DFT results

Formula & Symmetry & measured & Functional & Remark & K$_0$ [GPa] \\
\hline
wurtzite InAs & - & InAs (F-43m): bulk modulus = 58 GPa (300 K) & PET-OMat-S (machine-learned potential) & - & 47 \\
Y6ScAlN8 & C2/m & - & PET-OMAD-S (machine-learned potential) & - & 172 \\
SiGe & P3m1 & - & PET-OMat-S (machine-learned potential) & - & 71 \\
monoclinic Zn$_4$SnSiO$_8$ & #12 & - & SevenNet-0 (machine-learned potential) & - & 156 \\
NaBi & P4/mmm & - & optB88-vdW & - & 29 \\
hexagonal ordered W$_{0.5}$Mo$_{0.5}$Te$_2$ & #187 & - & PBEsol+D3(BJ) & - & 65 \\
orthorhombic Pd$_3$Cu & #47 & - & PBEsol & - & 197 \\
trigonal Ta$_2$Zr$_3$MoC$_6$ & #156 & - & PET-OMAD-S (machine-learned potential) & - & 260 \\
rhombohedral Ni$_3$In$_2$ & #166 & - & PET-OMat-S (machine-learned potential) & - & 108 \\
cubic WNi$_2$Cu & #225 & - & EAM (force field) & - & 164 \\
Zr4AlIn & P-6m2 & - & PET-OMAD-S (machine-learned potential) & - & 100 \\
Ti2MoAl5 & Pmm2 & - & PET-OMAD-S (machine-learned potential) & - & 118 \\
rhombohedral ordered SnS$_{0.5}$Se$_{0.5}$ & #166 & - & PBE & - & 50 \\
hexagonal SnMoS$_4$ & #187 & - & PET-OMat-S+D3(BJ) (machine-learned potential) & doubtful: the cell is unstable against strain in DFT & 51 \\
Co6Pd & P-3m1 & - & PET-OMat-S (machine-learned potential) & - & 171 \\
IrSi & P213 & - & PBEsol & - & 273 \\